DFT results

Calculations on the reaction Sn-O-H* + LaCp3 → Sn-O-La(C5H5)2* + CpH (next cycle's ligand exchange; following O-H* + SnCl4 → O-SnCl3* + HCl and then O-SnCl3* + H2O → O-SnCl2(OH)* + HCl and then O-SnCl2(OH)* + H2O → O-SnCl(OH)2* + HCl and then O-SnCl(OH)2* + H2O → O-Sn(OH)3* + HCl; the grafted Sn is bonded to one O and one OH of the surface) on α-cristobalite SiO2(101) with 4.9 single silanols per nm² (1.63 nm² cell) with r2SCAN+rVV10 (remark: the starting surface has a lower form) yield a calculated band gap of the thin slab before the reaction step (surface states included) of 4.95 eV, a calculated E_LUMO − E_HOMO of the thin slab in the TS configuration (surface states counted) of 2.55 eV and a calculated thin-slab band gap including surface states after the reaction and removal of any gaseous product of 3.10 eV.
Calculations on the etch step (*N)2(*NH)Si(OH) + H2O(g) + H2O(g) → (*N)(*NH)Si(OH)2 + *NH + H2O(g) (H2O breaking the Si-N back bond (to *N), with a second H2O as the proton's relay) on a-Si₃N₄ surface model with 4.3 NH₂ sites and 4.3 NH sites per nm² (at the Si that starts bonded to O at 1.64, N at 1.71, N at 1.79 and N at 1.86 Å, whose 1.86 Å bond breaks, 1.16 nm² cell) with HSE06-D3(BJ)//r2SCAN+rVV10 (remark: its edge-sharing tetrahedra may be unusually reactive; one patch of a glass that a learned potential made; one site of one small amorphous model; the surface is metastable, as it has a lower form) yield a calculated thin-slab band gap including surface states after the reaction step and removal of any gaseous product of 4.42 eV, an E_HOMO of the reacted slab (E_vac = 0, any gas product removed) of -5.29 eV and a slab LUMO energy vs. vacuum after reaction, with any gas-phase product removed of -0.87 eV.